## Cu (Fm-3m), Fe on Cu's site at the 1/2⟨110⟩ 60° dislocation, Burgers vector 1/2⟨110⟩, line along ⟨110⟩, glide plane (111), one defect per 7.6 Å of line
PBEsol results
distance from Fe to its nearest atom (in the bulk): 2.52 Å
Löwdin charge of Fe (in the bulk): 0.11 e
Hirshfeld moment of Fe (in the bulk): 2.50 μB

## the reaction NH2* → NH* + H* on Ru(10-15)
optB88-vdW//rev-vdW-DF2 results
remark: the same calculation in rev-vdW-DF2 missed its lab check
activation barrier from the adsorbed reactant: 1.24 eV

## amorphous 2:2:1 indium-gallium-zinc oxide, O atom (bonded to 2 In and 1 Ga; to 3 In and 1 Ga without the defect; 3.66 Å from the defect) at interstitial H (charge +1; as a hydroxyl; nearest metals In at 2.3 Å, Ga at 2.6 Å, In at 2.6 Å, In at 2.7 Å and Ga at 2.9 Å)
LAK on r²SCAN geometries results
remark: such values missed their lab check; a learned potential made the glass
quadrupole coupling C_Q of ¹⁷O: 3.36 MHz

## the second intermediate in the aqueous cleavage of the Si-N bond of Si(OSiH3)(NH2)2-NHSiH3 (a cluster model of silicon oxynitride) by water (helped by H3PO4), 3 further explicit waters, etchant at 1 mol/L, associative path; at this point: adduct
ωB97M-V/SMD//B3LYP-D4 results
Si-N Wiberg bond order (bond to the leaving group): 0.81
intrinsic atomic orbital charge on the central Si: 1.80 e
intrinsic atomic orbital charge on the leaving N: -1.17 e

## pristine Mo(110), reaction NH3 → NH2* + H*, 1.12 nm² periodic slab model
r²SCAN+rVV10 results
remark: this method missed its lab check on barriers
activation barrier (from the adsorbed state): 0.77 eV
transition-state energy (relative to the separated reactants): -0.44 eV

## 4H-silicon carbide, Rh dopant on a C site (RhC), +1 charged defect on a quasi-cubic C site of the 4H lattice
HSE06 (partly with r²SCAN force constants) + T-matrix results
remark: not checked against measurements; the defect's scattering is probably a little low; a weak resonance can come from the cell's size; from a small supercell, whose images affect the defect strongly
resonant phonon-scattering frequency: 3.1 THz

## amorphous Al2O3 with 7.2 OH per nm², reaction [C8H17S]* + Mo(CO)6 → [C8H17S]Mo(CO)5* + CO at a full inhibitor layer of 1-octanethiol (bound by OctSH + OH* → C8H17S* + H2O; 4.5 per nm²), 1.11 nm² cell, gas at 10 Pa
transition-state theory on ωB97M-V//r²SCAN+rVV10 results
remark: not checked against measurements; a higher saddle may lie on the way; an unconfirmed saddle; one patch of a glass that a learned potential made; the separated products may be too high; the slab has a lower form; with estimated vibrations
log10 of the net rate per site in s⁻¹, ignoring competing reactions (150 °C): -25.3
log10 of the net rate per site in s⁻¹, ignoring competing reactions (250 °C): -20.5
log10 of the net rate per site in s⁻¹, ignoring competing reactions (350 °C): -17.2

## N on O's site in amorphous In-Zn oxide (In:Zn = 2:1), at an O site originally bonded to In at 2.05 Å, In at 2.11 Å, In at 2.13 Å
DD-PBE0 results
remark: a learned potential made the glass; not checked against measurements, and a related check on crystals missed; a single hole may be bound too weakly; one site in one model
effective correlation energy U: 0.32 eV

## gaseous hafnium tetraiodide (HfI4), I atom (bonded to Hf; one of 4 alike), free molecule
PBEsol ΔSCF on r²SCAN+rVV10 geometries results
remark: its lab check passed, but lacked some of these elements
core-level I 3d5/2 binding energy (from the vacuum level, calibrated to one measured line): 626.32 eV
core-level I 3d5/2 binding-energy shift (relative to I bonded to H in gaseous HI): -1.24 eV

## acetic acid adsorbed on Si(100)-(2×1), with one OH and one H on each dimer, and every OH on the same side of the row, coverage 0.85 per nm², reacted: 1 of its O on 1 Si, 1 of its C on 1 Si, inserted into a surface bond, and in the surface 1 Si-Si bond opened
HSE06-D3//r²SCAN+rVV10 results
remark: not checked against measurements; other products may be lower
reactive adsorption energy from the gas (negative if exothermic): -0.90 eV

## A15 Mo3Ge
HSE06 results
remark: not checked against measurements
product ρλ of resistivity and mean free path (constant mean free path): 9.45 ×10⁻¹⁶ Ω m²

## m-hafnia, F dopant on an O site (FO), charge 0, spin 1/2, on the O site with 3 Hf at a mean 2.08 Å, about C1 symmetry, nucleus: Hf with 6 O at 2.07 to 2.27 Å and 1 F at 2.21 Å, with the most spin
r²SCAN on HSE06 geometries results
net spin on the atom (in its Voronoi cell): 0.262 electrons

## a-Al3O3N, reaction Al-N + H2O → Al-OH + H-N of one molecule with one Al-N bond, at a representative 1.78 Å Al–N bond, with the attacked Al coordinated by 2 O and 2 N, and the leaving N by 4 Al at 94°, 110° and 116° to that bond
transition-state theory on r²SCAN+rVV10 results
remark: not checked against measurements; a learned potential made the glass; other bonds change too; the search is unsure in glasses with a metal; rough, as the saddle's unstable mode wasn't resolved; the attacked bond doesn't fully break; a higher saddle may lie on the way; no tunnelling or back reaction
log10 of the rate constant in s⁻¹ (once the molecule is beside the bond, 400 °C): 4.2
log10 of the rate per bond in s⁻¹ (in equilibrium with the gas at 1 bar, 400 °C): -7.9
log10 of the rate constant in s⁻¹ (once the molecule is beside the bond, 900 °C): 8.1
log10 of the rate per bond in s⁻¹ (in equilibrium with the gas at 1 bar, 900 °C): -2.6

## the reaction AlH(Cp)* → AlH* + (Cp)* on Al/Ni-terminated NiAl(110)
RPBE//rev-vdW-DF2 results
remark: the barrier may be too low, as DFT didn't follow the whole path
activation barrier from the adsorbed reactant: 1.78 eV

## Ga DB (As_2O back-bonded) near Al2O3/GaAs(001) with Ga termination, 0.5 Å into the GaAs from interface 2, the lower cation-terminated (001) face of GaAs against Al2O3, total charge 0, reaction: Ga• + H2O → Ga-OH + H
RPBE results
remark: one path at one site in one model; the released atom ends up bonded, not free; the products have a lower arrangement; not checked against measurements
energy of the final state relative to the neutral dangling bond alone and H2O in the gas: 0.97 eV

## gas-phase reaction SiCl3(CH2CH2CH3) + Si(O)(OSiH3)3 → SiCl3(CHCH2CH3) + Si(OH)(OSiH3)3, second reactant: a molecular model of a non-bridging oxygen, which is an Si-O radical; surface modeled: silica
PBE0-D3(BJ)//ωB97X-D3(BJ) results
remark: not checked against measurements
activation enthalpy at 298 K (from separated reactants, doublet path): -36.0 kJ/mol